formula	case	functional	remark	transition level above valence band of amorphous InGa3Zn2O8 (+5/+4) [eV]
C_O + H near the interface of amorphous HfO2 on amorphous InGa3Zn2O8	1.9 Å into the amorphous InGa3Zn2O8 from interface 1	DFT (r2SCAN)	one site in one model; one charge is only metastable; the passivant doesn't stay bonded at the defect; includes a wider rearrangement of the stack; its depth differs with its charge; the same calculation in HSE06 missed its lab check	3.63